Crystal	Symmetry	Case	Functional	Result
lanthanum titanium oxide La$_{4}$Ti$_{3}$O$_{12}$	R$\bar{3}$, no. 148	Hf-on-La substitution (Hf$_{La}$) (6-fold site), 1 in every 8 substituted	PBE	largest spin moment on one atom 0.235 μB
Hg$_{4}$TeSO$_{8}$	P2, no. 3	-	r²SCAN+D3(BJ)	energy of formation -0.88 eV per atom